We ran optB86b-vdW on r2SCAN geometries on dissolved Sn in RuTi (space group Pm-3m) (rich limits set by the pure elements or spontaneous vacancies, ignoring other compounds) (remark: the same calculation in r2SCAN missed its lab check; this route is in doubt) and found that its equilibrium activation energy of diffusion by Ru vacancies, from its most stable site (Ru-rich) is 9.09 eV, its equilibrium activation energy of diffusion by Ti vacancies, from its most stable site (Ru-rich) is 4.46 eV, its equilibrium activation energy of diffusion by Ru vacancies, from its most stable site (Ti-rich) is 5.04 eV and its equilibrium activation energy of diffusion by Ti vacancies, from its most stable site (Ti-rich) is 6.52 eV.